DFT results

1. amorphous InGaZnO4 of low density (5.24 g/cm³), O atom (bonded to 2 Ga and 1 Zn; 2.85 Å from the defect) at an O vacancy holding one H (charge -1; as H on metal; the missing O was bonded to 2 In and 2 Zn; nearest metals In at 1.5 Å, In at 2.1 Å, Zn at 2.5 Å, Zn at 2.6 Å and Ga at 3.9 Å): DFT (r2SCAN) (remark: not checked against measurements; a learned potential made the glass; metals trap two of the electrons, and in HSE06 such forms are almost never as stable as charge +1; without the cell's charged background, about 0.2 eV higher per unit of positive charge; with the core hole its sign may differ) initial-state O 1s core-level shift (CLS) from the mean O binding energy in the defect-free film 0.26 eV, initial-state O 1s core-level binding energy shift relative to the same atom in the defect-free structure 0.04 eV